First-principles data

| compound | symmetry | system | theory | remark | result | experiment |
|---|---|---|---|---|---|---|
| Sn2GeSiO8 | P2/m, monoclinic | (001) plane strained biaxially by +1.5% | revPBE+D3(BJ) | - | hole mass (harmonic mean over directions) 1.975 m_e; energy relative to the unstrained cell 4.338 meV/atom; mean in-plane stress, positive in tension 4.425 GPa | - |
| CaAl2ZrO6 | R32, rhombohedral | - | GGA-PBEsol | - | hole mass (harmonic mean over directions) 0.974 m_e | - |
| rutile SnO2 | - | (001) plane strained biaxially by +1% | DFT-LDA | - | hole mass (harmonic mean over directions) 1.440 m_e; energy relative to the unstrained cell 2.103 meV/atom; mean in-plane stress, positive in tension 2.715 GPa | - |
| Se | P3_121, trigonal | (0001) plane strained biaxially by -0.75% | SCAN | - | hole mass (harmonic mean over directions) 0.241 m_e | unstrained Se (trigonal, P3121): hole mass = 1.4 m_e (density-of-states) |
| Pb4SeTe3 | P3m1, trigonal | - | WC | - | hole mass (harmonic mean over directions) 0.354 m_e | - |
| Ba2YTaF12 | C222 | +2% uniaxial strain along [010] | GGA-PBEsol | doubtful: the differences between the cells may be largely numerical noise or rounding | hole mass (harmonic mean over directions) 5.334 m_e | - |
| LiInSe2 | R-3m, rhombohedral | - | revTPSS | doubtful | hole mass (harmonic mean over directions) 0.552 m_e | - |
| Cu3BrI2 | Cc | - | GFN1-xTB (tight binding) | - | hole mass (harmonic mean over directions) 1.157 m_e; shear modulus (Hill average) 15.54 GPa; Young's modulus (Hill average) 42.38 GPa; highest zone-centre vibration of the computed cell 189.6 cm⁻¹; energy relative to the Imm2 order 0.115 meV/atom | - |
| Ge2Ga2O5 | P-3m1, trigonal | - | GGA-PBE | - | hole mass (harmonic mean over directions) 1.049 m_e | - |
| MoSSe | P-6m2, hexagonal | - | PBE+D3(BJ) | - | hole mass (harmonic mean over directions) 0.788 m_e | - |
| HfPtS4 | P2/m, monoclinic | (001) plane strained biaxially by +0.8% | GGA-PBEsol | - | hole mass (harmonic mean over directions) 0.554 m_e | - |
| RbCaScN2 | P-4m2, tetragonal | - | r²SCAN | doubtful | hole mass (harmonic mean over directions) 3.568 m_e | - |